First-principles data

Task: estimate the SevenNet-l3i5+D3(BJ) (machine-learned potential) result for the point defect Cd_Nb in Ba2LaNbO6 (C2/m) (1/4 substitution).
Answer: ΔE_sub 10.4 eV

Q: What does SCAN give for the point defect Cl_O (next to 3 Ir) in MoIr3O8 (R-3) (1/16 substitution) (remark: doubtful: it includes the strain energy of another functional's geometry)?
A: The ΔE_sub is 2.9 eV.

Q: What does hybrid DFT (HSE06) give for the point defect Pt_Mo in A15 Mo3Sn (Pm-3n) (1/24 substitution)?
A: The ΔE_sub is 0.6 eV.

Task: estimate the r²SCAN+rVV10 result for the point defect Co_Rh in RhCu2 (P-3m1) (1/9 substitution).
Answer: ΔE_sub 0.0 eV